Calculated properties

compound; symmetry; case; theory; median phonon MFP for thermal transport [nm]; median v_g (heat carriers) [km/s]; τ_median of heat-conducting phonons [ps]
2H-AlP; -; at 300 K; r2SCAN; 200; 4.2; 40
Nd4Si2O7Se3; I41/amd; at 600 K; r2SCAN; 4.2; 2.3; 2.1
full-Heusler Co2MnAl; -; at 300 K; r2SCAN; 51; 3.5; 14
WAl5; P6322; at 600 K; r2SCAN; 17; 3.7; 4.5
BaSrO2; R-3m; at 300 K; r2SCAN; 14; 2.5; 5.4
HfTeSe; C2/m; at 300 K; r2SCAN+rVV10; 58; 1.8; 23
FeOF; P42/m; at 300 K; r2SCAN+U; 15; 3.4; 3.9
skutterudite Sn3Ir2Se3; R-3; at 300 K; r2SCAN; 170; 2.4; 68
ZnAl2Te2Se2; C2; at 600 K; r2SCAN+rVV10; 45; 2.1; 19
RhTe6I3; R-3c; at 300 K; r2SCAN+rVV10; 12; 1.3; 12
AlMoO4; Cmmm; at 300 K; r2SCAN+U; 32; 4.5; 5.9
Li6Sr3Nb2O11; Pmma; at 300 K; r2SCAN; 17; 3.2; 4.9